r2SCAN predicts that Cs2 O8 Se2 Sr1 (space group R-3m, #166) has a formation energy of -1.71 eV atom⁻¹. PET-OMat-S (machine-learned potential) predicts that HfTiN (space group P3m1) has a formation energy of -1.27 eV atom⁻¹. WC predicts that As3 Cd2 P1 Pb1 Sn1 (space group P1, #1) has a formation energy of 0.01 eV atom⁻¹. HSE06 predicts that Ag2 Cu7 (space group C2/m, #12) (remark: doubtful: it includes the strain energy of another functional's geometry) has a formation energy of 0.06 eV atom⁻¹.